According to r²SCAN, Y₂RuCu₃Ga₄ (space group P-4m2) has an ωp of 4.04 eV, a Fermi velocity vF (rms) of 5.28 ×10⁵ m/s, a figure of merit ρ0λ of 17.0 ×10⁻¹⁶ Ω m², a lowest Drude plasma frequency of 2.22 eV, a maximum plasma frequency of 4.69 eV and a resistivity scaling figure of merit ρλ for the best axis of 12.8 ×10⁻¹⁶ Ω m². At the r²SCAN level, LiCaNp₂O₈ (space group C2/m) shows a magnetic moment of 0.08 μB per atom.